According to DFT (r2SCAN), ScCr2AsO8 (space group Imm2) has a volume of 10.0 Å³ per atom.

According to r2SCAN+rVV10, SnBiAgSe3 (space group P3m1, No. 156) has a volume of 25.4 Å³ per atom.

At the r2SCAN+rVV10 level, ordered Bi2Se1.5S1.5 (space group Pmn2_1, No. 31) shows a volume of 26.6 Å³ per atom.

According to DFT (PBE), HfPb2O4 (space group C2/c, No. 15) has an energy of formation of -2.07 eV per atom.

At the vdW-DF-cx level, TiAs2Se5 (space group C2, No. 5) shows an energy of formation of -0.45 eV per atom.

At the r2SCAN+rVV10 level, AuLiI2 (space group P3_221, No. 154) shows a density of 5.91 g/cm³.

At the r2SCAN+rVV10 level, GdHBr (space group R-3m) shows a largest atomic moment of 6.90 μB, a size of the spin polarisation at Fermi level of 0.0 % and a lead of parallel spins over the best other order of -29 meV per magnetic atom.

According to PBEsol, harmonic, A-site-ordered perovskite Fe4Cu3CaO12 (space group Im-3, No. 204) (element: Cu) has a lowest optical phonon at Γ (negative if imaginary) by PBEsol of 159 cm⁻¹, a highest phonon at Γ without the LO shift by PBEsol of 631 cm⁻¹, a lowest phonon among the waves that double the cell (negative if imaginary) by PBEsol of 129 cm⁻¹, a most imaginary phonon (negative, or 0 if there is none) by PBEsol of 0 cm⁻¹, a top of the phonon spectrum by PBEsol of 656 cm⁻¹ and a mean phonon frequency by PBEsol of 376 cm⁻¹.

At the r2SCAN+U level, MoFe3Sr4O12 (space group Cm, No. 8) shows a calculated least direct gap of 1.09 eV.

At the DFT (PBEsol) level, ScSmRb2Te4 (space group R-3m, No. 166) (remark: 4f moments left out) shows a net moment of 0.00 μB per atom.

At the r2SCAN+rVV10 level, PtLaSb (space group F-43m, No. 216) shows a bulk modulus of 96 GPa.

At the DFT (r2SCAN) level, LuYBi2 (space group R-3m) shows a density of 9.22 g/cm³, an energy above competing phases of 1 meV/atom, a cohesive energy of 4.27 eV/atom and a states at Fermi level of 0.11 per eV per atom.